Calculated properties

DFT (r2SCAN) run on amorphous InGaZnO4 (cooled at 270 K/ps), O atom (bonded to 2 In and 1 Ga; to 2 In, 1 Ga and 1 Zn without the defect; 3.28 Å from the defect) at interstitial H (charge -1; as a hydroxyl; nearest metals Zn at 2.6 Å, Zn at 2.7 Å, Zn at 2.8 Å, In at 2.9 Å and In at 3.3 Å) (remark: not checked against measurements; a learned potential made the glass; metals trap two of the electrons, and in HSE06 such forms are almost never as stable as charge +1; includes a lasting rearrangement of the glass; without the cell's charged background, about 0.2 eV higher per unit of positive charge; with the core hole its sign may differ) finished: O 1s BE shift (initial state only) vs. mean O BE of the defect-free film = -0.44 eV, initial-state ΔBE(O 1s) vs. the same atom without the defect = -0.37 eV